First-principles data

r²SCAN+rVV10 run on HgO4Rb2Te (No. 82) finished: main component Vzz of the EFG tensor at Hg = 9.81 ×10²¹ V/m², η of the EFG at Hg = 0.00, magnitude of e²qQ/h at the Hg site = 91.8 MHz, Hg NQR frequency ν_NQR (highest line) = 45.9 MHz
r2SCAN run on AuRhSe4 (No. 12) finished: main component Vzz of the EFG tensor at Au = -42.5 ×10²¹ V/m², η of the EFG at Au = 0.04, magnitude of e²qQ/h at the Au site = 562 MHz, Au NQR frequency ν_NQR (highest line) = 281 MHz
r2SCAN run on CuN2Sr3 (No. 15) finished: main component Vzz of the EFG tensor at Cu = -12.9 ×10²¹ V/m², η of the EFG at Cu = 0.10, magnitude of e²qQ/h at the Cu site = 68.4 MHz, Cu NQR frequency ν_NQR (highest line) = 34.3 MHz, main component Vzz of the EFG tensor at N = -1.79 ×10²¹ V/m², η of the EFG at N = 0.70
r2SCAN run on AuBa2La (No. 99) finished: main component Vzz of the EFG tensor at La = 5.21 ×10²¹ V/m², magnitude of e²qQ/h at the La site = 25.9 MHz, La NQR frequency ν_NQR (highest line) = 5.56 MHz, main component Vzz of the EFG tensor at Au = -7.63 ×10²¹ V/m², η of the EFG at Au = 0.00
r2SCAN run on AgAu4Zn3 (No. 139) finished: main component Vzz of the EFG tensor at Au = 6.21 ×10²¹ V/m², η of the EFG at Au = 0.93, magnitude of e²qQ/h at the Au site = 82.1 MHz, Au NQR frequency ν_NQR (highest line) = 46.6 MHz
r2SCAN run on PtZn5Zr (No. 123) finished: main component Vzz of the EFG tensor at Pt = -17.1 ×10²¹ V/m², η of the EFG at Pt = 0.00
r2SCAN run on CuPtSi2Y (No. 129) finished: main component Vzz of the EFG tensor at Pt = -4.03 ×10²¹ V/m², η of the EFG at Pt = 0.00
r2SCAN run on FePt2Ta (No. 123) finished: main component Vzz of the EFG tensor at Pt = -3.31 ×10²¹ V/m², η of the EFG at Pt = 0.73
r2SCAN run on AuLa2Pd4Zn3 (No. 115) finished: main component Vzz of the EFG tensor at Au = 0.02 ×10²¹ V/m²
r2SCAN run on Au2Pd5Sc (No. 55) finished: main component Vzz of the EFG tensor at Au = -7.55 ×10²¹ V/m², η of the EFG at Au = 0.30
r2SCAN run on Ga2PtSc4Zn (No. 166) finished: main component Vzz of the EFG tensor at Pt = 7.34 ×10²¹ V/m², η of the EFG at Pt = 0.00
r2SCAN run on Co4GaNi15 (No. 123) finished: main component Vzz of the EFG tensor at Ga = -0.09 ×10²¹ V/m², η of the EFG at Ga = 0.00, magnitude of e²qQ/h at the Ga site = 0.372 MHz, Ga NQR frequency ν_NQR (highest line) = 0.186 MHz
r²SCAN+rVV10 run on AuRbSSe2 (No. 15) finished: main component Vzz of the EFG tensor at Au = -49.0 ×10²¹ V/m², η of the EFG at Au = 0.04
r2SCAN run on Ag4AuBa2Zn3 (No. 115) finished: main component Vzz of the EFG tensor at Au = 12.1 ×10²¹ V/m², η of the EFG at Au = 0.00
r2SCAN run on MgIrGa (I212121) finished: main component Vzz of the EFG tensor at Ir = -30.0 ×10²¹ V/m², η of the EFG at Ir = 0.07
r2SCAN run on AgCl6NaOs (No. 163) finished: main component Vzz of the EFG tensor at Os = 35.8 ×10²¹ V/m², η of the EFG at Os = 0.12, magnitude of e²qQ/h at the Os site = 745 MHz, Os NQR frequency ν_NQR (highest line) = 373 MHz, η of the EFG at Cl = 0.24
r2SCAN run on Au4Pd3Zn2 (No. 71) finished: main component Vzz of the EFG tensor at Au = -5.59 ×10²¹ V/m², η of the EFG at Au = 0.76, magnitude of e²qQ/h at the Au site = 73.9 MHz, Au NQR frequency ν_NQR (highest line) = 40.4 MHz
r2SCAN run on CaGe2Pt2 (No. 12) finished: main component Vzz of the EFG tensor at Pt = 14.0 ×10²¹ V/m², η of the EFG at Pt = 0.21
r2SCAN run on IrNi2W (No. 119) finished: main component Vzz of the EFG tensor at Ir = -7.80 ×10²¹ V/m², η of the EFG at Ir = 0.00, magnitude of e²qQ/h at the Ir site = 154 MHz, Ir NQR frequency ν_NQR (highest line) = 76.9 MHz
r2SCAN run on Fe4IrMnSi2 (No. 115) finished: main component Vzz of the EFG tensor at Ir = -1.92 ×10²¹ V/m², η of the EFG at Ir = 0.00
r2SCAN run on InPdPt2Zn2Zr3 (No. 38) finished: main component Vzz of the EFG tensor at Pd = -4.17 ×10²¹ V/m², main component Vzz of the EFG tensor at Pt = 35.0 ×10²¹ V/m², η of the EFG at Pt = 0.23
r2SCAN run on AuMgPd4 (No. 65) finished: main component Vzz of the EFG tensor at Au = -13.0 ×10²¹ V/m², η of the EFG at Au = 0.20
r2SCAN run on IrRuSnZr (No. 119) finished: main component Vzz of the EFG tensor at Ru = 1.67 ×10²¹ V/m²
r2SCAN run on AuRhSr3 (No. 14) finished: main component Vzz of the EFG tensor at Au = -8.90 ×10²¹ V/m², η of the EFG at Au = 0.20, magnitude of e²qQ/h at the Au site = 118 MHz, Au NQR frequency ν_NQR (highest line) = 59.2 MHz